[hybrid DFT (HSE06)] Sb2Se3 (space group R-3c): computed Eg (direct) = 0.63 eV, computed SOC-corrected band gap = 0.29 eV, computed Eg^dir (with SOC) = 0.41 eV; vs observed: Sb2Se3 (Pnma): smallest direct gap 1.22 eV; Sb2Se3 (phase not stated): band gap 1.2 eV (direct, approximate value)
[r2SCAN+U] NiMnO(BO3) (space group Pc): mean net atomic charge of Ni from Bader analysis = 1.37 e, mean net atomic charge of Mn from Bader analysis = 1.86 e, mean net atomic charge of B from Bader analysis = 2.41 e, mean net atomic charge of O from Bader analysis = -1.41 e
[DFT (r2SCAN)] Bi12RuO20 (space group I23, no. 197): mean Bader atomic volume of bismuth = 19.9 Å³, mean Bader atomic volume of ruthenium = 13.4 Å³, mean Bader atomic volume of oxygen = 14.2 Å³
[r2SCAN+rVV10] Tl2CeScTe4 (space group P2/m, no. 10): electron effective mass me* along the a direction = 0.58 mₑ, electron m* (∥ b) = 0.80 mₑ, electron effective mass perpendicular to the ab plane = 38 mₑ
[r2SCAN+rVV10] C22H26CuF6N6O2Si (space group P-1, no. 2): shortest H–O distance = 0.98 angstrom, shortest N–H distance = 1.02 angstrom, shortest H–C distance = 1.08 angstrom, shortest N–C distance = 1.34 angstrom, shortest Si–F distance = 1.68 angstrom, shortest N–Cu distance = 1.99 angstrom
[r2SCAN+rVV10] Cs3SrPb2Cl9 (space group P-3m1): electron effective mass mn* (density of states) = 0.62 mₑ, electron effective density of states (Nc) at 300 K = 1.2e+19 per cm³, energy difference between the first and second conduction bands = 0.11 eV, effective mass of holes = 0.67 mₑ, hole DOS effective mass = 0.62 mₑ, Nv at 300 K = 1.2e+19 per cm³
[r2SCAN+U] Ca2HfMoO6 (space group P2_1/c, no. 14): max. atomic-sphere spin moment ms = 1.10 μB, min E(other magnetic orders) − min E(altermagnetic orders) = -8.8 meV per magnetic atom
[DFT (r2SCAN)] BaLa4Ti4O15 (space group P3c1): 5p orbital population per Ba atom (occupied states) = 5.9, mean energy of the filled barium 5p states measured from the valence band edge = -9.97 eV, 5d orbital population per La atom (occupied states) = 1.1, mean energy of the filled lanthanum 5d states measured from the valence band edge = -2.42 eV, 4f orbital population per La atom (occupied states) = 0.2, mean energy of the filled lanthanum 4f states measured from the valence band edge = -1.45 eV
[r2SCAN shifted to the HSE06 gap] AgPdAuO4 (space group Imma, no. 74): real part of the refractive index for E ∥ a at 589 nm = 3.00, real part of the refractive index for E ∥ b at 589 nm = 3.50, index of refraction for c-polarized light (589 nm) = 3.69
[DFT (r2SCAN)] BaZn2Al3 (space group P6/mmm, no. 191): interband imaginary permittivity ε″ at 3 eV = 13, interband imaginary permittivity ε″ at 5 eV = 3.7
[r2SCAN+rVV10] La3SbTe2 (space group P-3m1, no. 164): small-sphere absorption in water over the 400–700 nm range = 12 μm²/μm³, small-sphere absorption in water over the 700–1350 nm range = 19 μm²/μm³
[r2SCAN+U+rVV10] NaFeI4 (space group I-4): CBM effective mass = 32.00 mₑ
[r2SCAN+rVV10] K2Ag2Te3 (space group Cmcm): unscreened plasma frequency = 0.64 eV, √⟨v_F²⟩ = 2.49 ×10⁵ m/s, ρ0 × λ = 322 ×10⁻¹⁶ Ω m², smallest intraband plasma frequency = 0.25 eV, ωp,max = 0.95 eV, electrical resistivity times electron mean free path (ρ·λ) for transport along the best axis = 158 ×10⁻¹⁶ Ω m²
[DFT (r2SCAN)] Ni15IrZn4 (space group P4/mmm, no. 123): density of states at the Fermi level with spin-orbit coupling = 0.71 per eV per atom, E_coh with spin-orbit coupling = 4.13 eV/atom
[DFT (r2SCAN)] MgHfRhPt (space group F-43m, no. 216): interband imaginary permittivity ε″ at 3 eV = 9.5, interband imaginary permittivity ε″ at 5 eV = 11
[DFT (r2SCAN)] Zr2Ni15Zn2 (space group R-3m, no. 166): μ0M = 0.25 T, degree of spin polarisation at the Fermi energy = -44 %